Computed values

* Co(tmeda)Cl2 adsorbed on Co/Si-terminated CoSi(100) precovered with 16.6 Si per nm², 1.56 nm² cell, tmeda: tetramethylethylenediamine: optB88-vdW//rev-vdW-DF2 (remark: the same calculation in rev-vdW-DF2 missed its lab check on clean surfaces; the surface itself rearranges; the layer rearranges into a lower form than its reference; an adsorbed state may be short-lived; it binds differently on the clean surface) adsorption energy relative to that on the clean surface (positive = destabilized) 0.61 eV
* clean Si(001)-2×1, reaction PH3(g) → PH2* + H* (dissociative adsorption) at facing atoms of two dimer rows (bare Si and bare Si), 2.36 nm² cell: transition-state theory on r²SCAN+rVV10 (remark: this method missed its lab check on barriers; a state with two lone dangling bonds may have a lower, spin-polarized form) log k (base 10, s⁻¹) referenced to the adsorbed state, T = 400 °C 10.4, log k (base 10, s⁻¹) referenced to the adsorbed state, T = 600 °C 10.9, log k (base 10, s⁻¹) referenced to the adsorbed state, T = 800 °C 11.3, log k (base 10, s⁻¹) referenced to the adsorbed state, T = 1000 °C 11.5
* freestanding Hf0.5Zr0.5O2 membrane with (112) faces and 8 cation layers, derived from the tetragonal P42/nmc polymorph, indexing cell: 3.6 × 3.6 × 5.2 Å, cation order: alternating Hf/Zr planes, surface cell: 1×2, adsorbates: none: LDA on r²SCAN+rVV10 geometries (remark: not checked against measurements) parent-crystal ΔE vs. bulk monoclinic (P21/c) 84.7 meV per cation
* the reaction Ni(Cp)* + H* → Ni* + CpH* on Si-terminated NiSi2(111): harmonic transition-state theory on r²SCAN+rVV10//rev-vdW-DF2 (remark: the same calculation in rev-vdW-DF2 missed its lab check on barriers; the saddle is only one stage's, and another may be higher; DFT didn't follow the whole path) log10(kf/s⁻¹) at 200 °C, per site at unit coverages -5.3, log10(kf/s⁻¹) at 300 °C, per site at unit coverages -2.3, log10(kf/s⁻¹) at 400 °C, per site at unit coverages -0.2, log10 of the reverse reaction rate per site in s⁻¹ at unit coverages and 300 °C -0.7
* H impurity at the Σ9 (114)[1-10] symmetric tilt grain boundary in body-centered cubic W, solute concentration at the boundary of 1 atom/0.85 nm²: DFT (PBEsol) (remark: only its sign in r2SCAN was checked against measurements) change in ideal work of separation per segregant atom, Rice-Wang thermodynamic model, segregant at its most favourable site on either fracture surface (negative if embrittling) -0.71 eV
* surface-hydroxylated (0001) α-Al2O3 (areal density of bridging OH = 15.3 nm⁻²), O atom (in a molecule with no bond to the surface; bonded to H and C; donating an H bond to O) of intact adsorbed acetic acid, adsorption density 0.73 nm⁻²: HSE06 ΔSCF on r²SCAN+rVV10 geometries (remark: not checked against measurements) BE(O 1s) − BE(O 1s of O bonded to H and C in gaseous AcOH) -2.58 eV
* formation of [RuF4(OH)(H2O)]²⁻(aq) and H⁺(aq) from [RuF4(H2O)2]⁻(aq): ωB97M-V/C-PCM//B3LYP-D4 with no outer waters and a literature proton hydration energy (remark: the same calculation in ωB97M-V/SMD missed its lab check) pKa value at 25 °C 11.4
* α-cristobalite SiO2(101) surface with a single-silanol density of 4.9 nm⁻², reaction O-MoOCl3* + H2O → O-MoCl3(OH)2* (addition across a double bond; following O-H* + MoOCl4 → O-MoOCl3* + HCl; the grafted Mo is bonded to one O of the surface), 1.63 nm² supercell: transition-state theory on r²SCAN+rVV10 (remark: not checked against measurements; a higher saddle may lie on the way) log10 of the reaction rate per free site in s⁻¹ from the gas at 1 Torr and 200 °C -5.9, log10 of the reaction rate per free site in s⁻¹ from the gas at 1 Torr and 300 °C -4.6, log10 of the reaction rate per free site in s⁻¹ from the gas at 1 Torr and 400 °C -3.7, log k (base 10, s⁻¹) referenced to the adsorbed state, T = 100 °C -8.7, log k (base 10, s⁻¹) referenced to the adsorbed state, T = 200 °C -4.2, log k (base 10, s⁻¹) referenced to the adsorbed state, T = 300 °C -1.3
* zinc-blende SiGe (F-43m), vacancy of Si, an ordered alloy, net spin 1 μB at charge +1 and 0 μB at charge 0: HISS (remark: the spin is unsure; a lower electronic state was found; the carrier changes its orbital on the way; from an extrapolated curve; such barriers missed their lab check, and real ones can be far lower) classical hole-capture energy barrier from the crossing of the configuration-coordinate curves, initial charge 0 0.00 eV
* rutile TiO2 codoped with 1 La_Ti and 1 F_O per 16 f.u., lowest-energy config. found, zero-stress cell, s.g. Cm, ideal-rutile axes a ≤ b, monodomain, const. strain, 0 K: DFT (PBEsol) (remark: the same calculation in r2SCAN+rVV10 missed its lab check; the rutile cell is partly reconstructed; the rutile cell can't hold a distortion that may lower it; a very soft mode makes the permittivity uncertain along one axis; the cell is polar, so this may be a frozen ferroelectric's response; undoped rutile TiO2 comes out much too soft) mean zero-frequency dielectric permittivity ε(0) 251, a-axis static dielectric constant 251, static dielectric constant along b 254, static dielectric tensor component εcc 248
* β-Si3N4(0001) with 6.0 NH2 and 6.0 NH per nm², band of the C-H stretch of CH3 bonded to N (mixed with the symmetric C-H stretch of CH3 bonded to N; the 3rd highest in wavenumber of 3 such; 2 modes per cell) at the reacting site after the step N-H* + HfCp(NMe2)3 → N-Hf(C5H5)(NMe2)2* + HNMe2, 1.5 nm² cell: DFT (PBEsol) (remark: not checked against measurements; the product may have lower forms; rough, from few k-points) per-cell infrared absorption intensity summed over x and y in the surface plane 190 km/mol
* Si2N2O (Cmc21), Cu on Si's site, charge -1, spin 1, about C1 symmetry, nucleus: Si with 1 O at 1.63 Å and 3 N at 1.69 to 1.74 Å, 3.14 Å from the atom with the most spin: hybrid DFT (HSE06) (remark: the isotropic part lacks core polarization) ²⁹Si A-tensor principal component of least magnitude 5.14 MHz, ²⁹Si A-tensor principal component of second-largest magnitude 6.90 MHz, silicon-29 hyperfine interaction along the principal axis of strongest coupling 7.38 MHz
* wurtzite AlN(0001) film sandwiched between two W(110) electrodes under short-circuit boundary conditions, 8 cation planes thick, bcc W strained to fit the film, abrupt single-domain model, planes counted from the interface that the polarization points away from: r²SCAN+rVV10 (remark: not checked against measurements) DOS at the Fermi level in cation layer 1 0.011 per eV per cation, DOS at the Fermi level in cation layer 2 0.00092 per eV per cation, DOS at the Fermi level in cation layer 3 9.7e-05 per eV per cation, DOS at the Fermi level in cation layer 4 1.4e-05 per eV per cation, DOS at the Fermi level in cation layer 5 4.2e-05 per eV per cation, DOS at the Fermi level in cation layer 6 0.00055 per eV per cation
* rutile GeO2, Ge vacancy adjacent to an interstitial H atom, charge -2, spin 1/2, about Cs symmetry, nucleus: O with 3 Ge at 1.87 to 1.91 Å, 2.66 Å from the atom with the most spin, mean of 2 alike: PBEsol on HSE06 geometries Fermi contact hyperfine coupling a_iso of ¹⁷O -0.74 MHz, ¹⁷O anisotropic HFCC A_aniso (A∥ = A_iso + 2A_aniso) -5.10 MHz, e²qQ/h for ¹⁷O 7.11 MHz, atomic spin population (Voronoi partitioning) 0.029 electrons
* 6R-CaGe2 (R-3m), r2SCAN structure: hybrid DFT (HSE06) ρλ along the a axis at constant λ 98.7 ×10⁻¹⁶ Ω m², resistivity–mean free path product for transport along c, constant-λ approximation 126 ×10⁻¹⁶ Ω m², ρ0λ from the directionally averaged conductivity in the constant-mean-free-path approximation 106 ×10⁻¹⁶ Ω m²
* interstitial O near the a-HfO2/a-SiO2 interface, 1.8 Å into the amorphous HfO2 from interface 2, bonded to 4 Hf at charge +2, bonded to 2 Hf + 1 Si at charge -2: DFT (r2SCAN) (remark: one site in one model; a metastable level in HSE06; includes a wider rearrangement of the stack; the defect moves or rebonds away from this site; not converged with the cell's size; the same calculation in HSE06 missed its lab check) ε(+2/+1) − E_VBM, a-HfO2 0.69 eV, ε(+1/0) − E_VBM, a-HfO2 0.28 eV, ε(0/-1) − E_VBM, a-HfO2 1.11 eV
* CHF3 on 4H-polytype SiC(0001) whose top Si atoms each carry one OH, not dissociated, surface concentration 1.02E14 cm-2: r²SCAN+rVV10 (remark: an idealized termination) nearest nonbonded approach of adsorbate H to surface O 2.26 Å, largest change in d(C–F) from the free to the adsorbed molecule 0.008 Å, largest change in d(C–H) from the free to the adsorbed molecule 0.000 Å
* amorphous In-Ga oxide (In:Ga = 1:5), O atom (bonded to 3 Ga; 3.94 Å from the defect) at interstitial H (charge +1; as a hydroxyl; nearest metals Ga at 2.3 Å, Ga at 2.4 Å, Ga at 2.5 Å, In at 3.1 Å and In at 3.2 Å): DFT (r2SCAN) (remark: not checked against measurements; a learned potential made the glass; without the cell's charged background, about 0.2 eV higher per unit of positive charge; with the core hole its sign may differ) initial-state O 1s binding energy relative to the average for oxygen in the defect-free film 0.20 eV, change in the atom's initial-state O 1s binding energy on introducing the defect 0.16 eV
* gaseous TaCl5(PMe3)⁻, doublet, anion of: pentachloro(trimethylphosphine)tantalum: ωB97X-D3(BJ) zero-point energy correction 3.311 eV
* wurtzite GaN, Fe dopant on a Ga site adjacent to a Ga vacancy, charge -3, spin 5/2, about C1 symmetry, nucleus: N with 1 Fe at 1.83 Å and 2 Ga at 1.85 to 1.86 Å, 1.83 Å from the atom with the most spin: PBEsol on HSE06 geometries isotropic hyperfine parameter A_iso of ¹⁴N 5.83 MHz, b(¹⁴N) in A∥ = a + 2b 1.39 MHz, ¹⁴N NQCC 1.15 MHz, atomic spin population (Voronoi partitioning) 0.399 electrons
* baddeleyite (ZrO2), As dopant on a Zr site, atoms exchanged with reservoirs of the pure elements: rev-vdW-DF2 with HSE06 band edges (remark: not checked against measurements) formation energy with the Fermi level at midgap 7.59 eV, most stable charge state with the Fermi level at midgap -1 e
* polar orthorhombic (Pca21) Hf0.5Zr0.5O2 with Ga on 6.25% of the cation sites and compensating vacancies on 1.56% of the O sites, biaxially strained (-3%) (001) film, one Hf15Zr15Ga2O63 special quasi-random supercell, monodomain state, direction 1 the long axis and direction 3 the polar axis, with P measured from fluorite: DFT (LDA) (remark: not checked against measurements; functionals disagree widely) substrate-clamped piezoelectric constant d33,f in the out-of-plane direction -0.52 pm/V
* bond scission of adsorbed CH3CH(CH3)CHC(CH3)CH3 that gives CH3C(CH3)CHC(CH3)CH3* and H* on ruthenium (0001): harmonic transition-state theory on rev-vdW-DF2 (remark: this method missed its lab check on barriers) 200 °C forward rate constant, log10(k/s⁻¹) 12.1, 300 °C forward rate constant, log10(k/s⁻¹) 12.3, 400 °C forward rate constant, log10(k/s⁻¹) 12.5, log10 of the reverse reaction rate per site in s⁻¹ at unit coverages and 300 °C 6.5, log10 of the reactive sticking coefficient at 300 °C 0.0
* C vacancy near the interface of SiO2 on 4H-SiC(11-20), 4-fold Si-coordinated site in 4H-SiC, 5.3 Å away from interface 2: hybrid DFT (HSE06) (remark: one site in one model; a metastable level; this method missed its lab check) 0/-1 CTL referenced to the 4H-SiC VBM 2.82 eV, EC − ε(0/-1) of 4H-SiC 0.32 eV, ε(0/-1) − E_VBM, a-SiO2 4.94 eV, (0/-1) charge transition level below the CBM of amorphous SiO2 2.53 eV, -1/-2 CTL referenced to the 4H-SiC VBM 2.77 eV, EC − ε(-1/-2) of 4H-SiC 0.36 eV
* amorphous InGaZnO_x (In/Ga/Zn molar ratio 2/1/2), O atom (bonded to 2 In, 1 Ga and 1 Zn at 1.88 to 2.23 Å), quenched structure 1, no defects: r²SCAN with semicore states (remark: such values missed their lab check; a learned potential made the glass; the sign means little, as η is near 1) C_Q (e²qQ/h) of ¹⁷O 2.95 MHz
* proton bound to O at the 180° domain wall on (100) in tetragonal PbTiO3, biaxially clamped to SrTiO3 along a and b, defect charge state +1, located at (0.5, 0.5, 0) of the paraelectric parent cell, periodic wall area 65 Å² per defect, wall moved without bending: PBEsol on r²SCAN+rVV10 geometries (remark: not checked against measurements; the path didn't fully converge; the true top may be higher; uncorrected for its images' field, which can attract the wall) domain-wall step barrier through the defect, easier direction 0.164 eV, ΔE‡ of the domain-wall step through the defect, harder direction 0.164 eV, maximum cumulative energy rise as the domain wall passes the defect, easier direction 0.467 eV, overall energy barrier for the domain wall to pass the defect, harder direction 0.468 eV
* 2,4-pentanedione (enol form) adsorbed on the bare (110) surface of RuO2, not dissociated, surface concentration 0.85E14 cm-2: rev-vdW-DF2 (remark: at best metastable, as a reacted form is lower in r2SCAN+rVV10) length of the shortest adsorbate-to-surface C-O bond 1.37 Å
* Ge(111):H (1 H per top Ge), etch step (*Ge)SiH2F + H2O(g) → *GeH + SiH2F(OH)(g) (H2O breaking the last Si-Ge back bond), cell area 1.25 nm²: transition-state theory on HSE06-D3(BJ)//r²SCAN+rVV10 (remark: r2SCAN+rVV10 missed its lab check on barriers) log10 of the reaction rate per free site in s⁻¹ from the gas phase at 1 Torr and 25 °C -13.1, log10 of the reaction rate per free site in s⁻¹ from the gas phase at 1 Torr and 250 °C -6.9, log10 of the reaction rate per free site in s⁻¹ from the gas phase at 1 Torr and 600 °C -3.5, decadic logarithm of the barrier-crossing rate constant in s⁻¹ from the adsorbed state at 25 °C -5.6, decadic logarithm of the barrier-crossing rate constant in s⁻¹ from the adsorbed state at 250 °C 1.9
* amorphous InGaZnO_x (In/Ga/Zn molar ratio 5/1/3), O atom (bonded to 1 In, 1 Ga and 1 Zn; 2.45 Å from the defect) at interstitial H (charge -1; as H on metal; nearest metals In at 2.0 Å, In at 2.1 Å, In at 2.3 Å, Zn at 2.8 Å and Ga at 3.4 Å): HSE06 on r²SCAN geometries (remark: such values missed their lab check; a learned potential made the glass; usually not the lowest form at this charge) C_Q (e²qQ/h) of ¹⁷O 5.80 MHz
* clean molybdenum (110) versus OH-terminated amorphous Al2O3 (7.2 OH/nm²), initial uptake of trimethylgallium after the inhibitor aniline (100 Pa; a layer with a one-molecule gap in each cell wherever it stays), precursor pressure at the surface 10 Pa: transition-state theory on optB88-vdW//r²SCAN+rVV10 (no better than guessing on published processes) (remark: r2SCAN+rVV10 missed its lab check on sticking probabilities; first steps on ideal surfaces, not a film's selectivity; one patch of a glass that a learned potential made; the slab has a lower form; this approach missed its lab check on selectivity; uptake on Mo(110) may be too high) log10 uptake rate on Mo(110) minus log10 uptake rate on Al2O3 at 150 °C 0.0
* wurtzite AlN with Sc on 41.7% of the cation sites, (0001) film at -3% biaxial strain, one quasi-random Al28Sc20N48 cell, single domain: DFT (PBEsol) (remark: not checked against measurements) elastic constant C11 300 GPa, elastic constant C12 159 GPa, elastic constant C13 139 GPa, elastic constant C33 233 GPa, elastic constant C44 73 GPa
* gas-phase ion-pair formation e⁻ + HfCl2(OMe)2 → HfCl2(OMe)⁺ + OCH3⁻ + e⁻: PBE0-D3(BJ)//ωB97X-D3(BJ) (remark: not checked against measurements) Eth (thermochemical, 0 K) 10.79 eV